| formula | space group | experiment | method | remark | ΔEf [eV atom⁻¹] |
|---|---|---|---|---|---|
| FeVSi₂ | #4 | - | GGA-PBE | doubtful: it includes the strain energy of another functional's geometry | -0.40 |
| InBNP | P3m1 | - | SCAN | - | -0.25 |
| HfPtSe4 | C2/m | - | r²SCAN | doubtful: it includes the strain energy of another functional's geometry | -0.92 |
| InBN2 | P-6m2 | - | GGA-PBEsol | doubtful: it includes the strain energy of another functional's geometry | 1.07 |
| In₂CrF₅ | #63 | - | PBE+U | - | -2.48 |
| HoInV₂O₈ | #126 | - | PBE+U | - | -2.60 |
| PbSrZr₂O₆ | #123 | - | r²SCAN | - | -3.10 |
| Mo4S3Se4Te | Cm | - | PET-MAD-S 1.6+D3(BJ) (machine-learned potential) | - | -0.80 |
| ordered NbAs₀.₂₅P₀.₇₅ | #1 | - | r²SCAN | doubtful: it includes the strain energy of another functional's geometry | -1.02 |
| Au₄PbGeP₄ | #38 | - | vdW-DF2 | - | 0.01 |
| rutile-type rhenium(IV) oxide | - | ReO2 (phase not stated): formation enthalpy = -1.467 eV/atom (298 K) | GGA-PBEsol | - | -1.42 |
| Ta₄CN | #147 | - | PET-OMat-S (machine-learned potential) | - | -0.79 |